HfSiO4 (hafnium silicate) (I41/amd, #141), pair made of a substitutional titanium impurity at the hafnium site and silicon on the hafnium site (Ti_Hf–Si_Hf), charge +1, spin 1/2, about C1 symmetry, nucleus: Hf with 8 O at 2.07 to 2.48 Å, 2.16 Å from the atom with the most spin by r2SCAN on HSE06 geometries (remark: the isotropic part lacks core polarization) → isotropic hyperfine coupling constant of ¹⁷⁷Hf -15.2 MHz, ¹⁷⁷Hf anisotropic hyperfine parameter b (A∥ = a + 2b) -0.52 MHz